Simulation summary

[DFT (r2SCAN)] amorphous mixed oxide of indium, gallium and zinc in the atomic proportions 3:2:1, O atom (bonded to 2 In and 1 Ga; 2.98 Å from the defect) at interstitial H (charge -1; as H on metal; nearest metals In at 1.8 Å, Ga at 2.4 Å, Ga at 2.9 Å, In at 2.9 Å and Zn at 3.0 Å) (remark: not checked against measurements; a learned potential made the glass; usually not the lowest form at this charge; without the cell's charged background, about 0.2 eV higher per unit of positive charge; with the core hole its sign may differ): initial-state O 1s binding-energy shift (relative to its element's mean in the defect-free film) = -0.85 eV, initial-state O 1s binding-energy shift (relative to the same atom without the defect) = -0.05 eV
[DFT (r2SCAN)] amorphous In-Ga mixed oxide with a molar In-to-Ga ratio of 2:1, O atom (bonded to 2 In and 1 Ga; 3.48 Å from the defect) at interstitial H (charge -1; as a hydroxyl; nearest metals Ga at 2.3 Å, Ga at 2.4 Å, In at 2.6 Å, In at 2.8 Å and Ga at 3.0 Å) (remark: not checked against measurements; a learned potential made the glass; it may ionize in a larger cell; metals trap two of the electrons, and in HSE06 such forms are almost never as stable as charge +1; includes a lasting rearrangement of the glass; without the cell's charged background, about 0.2 eV higher per unit of positive charge; with the core hole its sign may differ): initial-state O 1s binding-energy shift (relative to its element's mean in the defect-free film) = -0.20 eV, initial-state O 1s binding-energy shift (relative to the same atom without the defect) = -0.05 eV
[DFT (r2SCAN)] amorphous In-Zn mixed oxide with a molar In-to-Zn ratio of 1:3, O atom (bonded to 2 In and 1 Zn; 2.92 Å from the defect) at an O vacancy holding one H (charge -1; as H on metal; the missing O was bonded to 3 In and 1 Zn; nearest metals Zn at 1.8 Å, In at 1.9 Å, Zn at 2.0 Å, In at 2.8 Å and In at 3.7 Å) (remark: not checked against measurements; a learned potential made the glass; it may ionize in a larger cell; metals trap two of the electrons, and in HSE06 such forms are almost never as stable as charge +1; includes a lasting rearrangement of the glass; without the cell's charged background, about 0.2 eV higher per unit of positive charge; with the core hole its sign may differ): initial-state O 1s binding-energy shift (relative to its element's mean in the defect-free film) = -0.27 eV, initial-state O 1s binding-energy shift (relative to the same atom without the defect) = 0.01 eV
[DFT (r2SCAN)] amorphous In-Zn mixed oxide with a molar In-to-Zn ratio of 2:1, O atom (bonded to 3 In and 1 Zn; 3.33 Å from the defect) at an O vacancy with one H 3.8 Å away (charge -1; as H on metal; the missing O was bonded to 3 In and 1 Zn; the metals nearest to the vacant site are Zn at 1.8 Å, In at 1.8 Å, In at 2.2 Å, Zn at 2.9 Å and In at 3.2 Å) (remark: not checked against measurements; a learned potential made the glass; it may ionize in a larger cell; metals trap two of the electrons, and in HSE06 such forms are almost never as stable as charge +1; without the cell's charged background, about 0.2 eV higher per unit of positive charge; with the core hole its sign may differ): initial-state O 1s binding-energy shift (relative to its element's mean in the defect-free film) = 0.07 eV, initial-state O 1s binding-energy shift (relative to the same atom without the defect) = 0.12 eV
[DFT (r2SCAN)] amorphous Ga-Zn mixed oxide with a molar Ga-to-Zn ratio of 5:1, O atom (bonded to 3 Ga; 3.62 Å from the defect) at interstitial H (charge +1; as a hydroxyl; nearest metals Ga at 2.4 Å, Zn at 2.6 Å, Ga at 2.6 Å, Zn at 3.1 Å and Ga at 3.1 Å) (remark: not checked against measurements; a learned potential made the glass; includes a lasting rearrangement of the glass; without the cell's charged background, about 0.2 eV higher per unit of positive charge; with the core hole its sign may differ): initial-state O 1s binding-energy shift (relative to its element's mean in the defect-free film) = 0.80 eV, initial-state O 1s binding-energy shift (relative to the same atom without the defect) = -0.15 eV
[DFT (r2SCAN)] amorphous mixed oxide of indium, gallium and zinc in the atomic proportions 4:1:1, O atom (bonded to 2 In, 1 Ga and 1 Zn; 2.96 Å from the defect) at an O vacancy with one H 2.9 Å away (charge -1; as H on metal; the missing O was bonded to 3 In and 1 Zn; the metals nearest to the vacant site are In at 1.9 Å, In at 2.1 Å, Zn at 2.2 Å, In at 2.2 Å and In at 3.6 Å) (remark: not checked against measurements; a learned potential made the glass; it may ionize in a larger cell; metals trap two of the electrons, and in HSE06 such forms are almost never as stable as charge +1; without the cell's charged background, about 0.2 eV higher per unit of positive charge; with the core hole its sign may differ): initial-state O 1s binding-energy shift (relative to its element's mean in the defect-free film) = -0.04 eV, initial-state O 1s binding-energy shift (relative to the same atom without the defect) = -0.18 eV
[DFT (r2SCAN)] amorphous mixed oxide of indium, gallium and zinc in the atomic proportions 2:1:2, O atom (bonded to 1 In and 3 Zn; 2.78 Å from the defect) at an O vacancy holding one H (charge +1; as H on metal; the missing O was bonded to 1 Ga and 3 Zn; nearest metals Zn at 2.0 Å, Zn at 2.2 Å, Ga at 2.3 Å, Zn at 2.7 Å and Zn at 3.3 Å) (remark: not checked against measurements; a learned potential made the glass; without the cell's charged background, about 0.2 eV higher per unit of positive charge; with the core hole its sign may differ): initial-state O 1s binding-energy shift (relative to its element's mean in the defect-free film) = 0.11 eV, initial-state O 1s binding-energy shift (relative to the same atom without the defect) = -0.07 eV
[DFT (r2SCAN)] amorphous In-Ga mixed oxide with a molar In-to-Ga ratio of 1:5, O atom (bonded to 1 In and 3 Ga; to 1 In and 2 Ga without the defect; 3.82 Å from the defect) at an O vacancy (charge 0; the missing O was bonded to 3 Ga; nearest metals Ga at 1.9 Å, Ga at 2.2 Å, Ga at 2.4 Å, Ga at 2.6 Å and Ga at 3.9 Å) (remark: not checked against measurements; a learned potential made the glass; with the core hole its sign may differ): initial-state O 1s binding-energy shift (relative to its element's mean in the defect-free film) = -0.14 eV, initial-state O 1s binding-energy shift (relative to the same atom without the defect) = -0.09 eV